Calculated properties

| Formula | Space group | Case | Functional | Result |
|---|---|---|---|---|
| Rb₂Mg₂H₄ClF | I4/mmm | - | SG4 | calculated direct band gap 1.912 eV |
| RhP (rhodium monophosphide) | Pnma | in the CoP lattice | r2SCAN | mean nearest-neighbour (NN) spacing 2.252 angstrom; Rh-site bond length averaged over the 10 nearest neighbours 2.426 angstrom |